Computed values

| crystal | symmetry | method | mean distance from the Ti site to its first shell of neighbours [Å] |
|---|---|---|---|
| Ti$_{4}$HCl | P2/m | GGA-PBE | 2.684 |
| Ti6CP5 | P2/m | GGA-PBEsol | 2.372 |